LAK on r²SCAN geometries predicts that an O atom (bonded to 2 In and 2 Ga; 3.16 Å from the defect) at an O vacancy holding one H (charge +1; as H on metal; the missing O was bonded to 3 Ga; nearest metals Ga at 1.6 Å, Ga at 2.8 Å, Ga at 2.9 Å, In at 3.1 Å and Ga at 3.5 Å) in amorphous In-Ga mixed oxide with a molar In-to-Ga ratio of 1:2 (remark: such values missed their lab check; a learned potential made the glass; the sign means little, as η is near 1) has a ¹⁷O quadrupole coupling C_Q (eQV_zz/h) of 1.68 MHz.